Within r2SCAN+rVV10, a Zr atom (bonded to 4 Cl, and to O of the surface) of intact adsorbed ZrCl4 on (0001) surface of β-Si3N4 with OH and NH coverages of 6.0 and 6.0 nm⁻² (coverage 0.67 per nm²) (remark: the surface is metastable, as it has a lower form; a bond of the surface opens) is found to have a min. Zr-Cl bond distance of 2.35 angstrom, a longest Zr–Cl bond of 2.53 angstrom, a Zr–O(surf) bond length of 1.98 angstrom and a height above the topmost non-hydrogen atom of the adsorbate-free surface of 2.0 angstrom.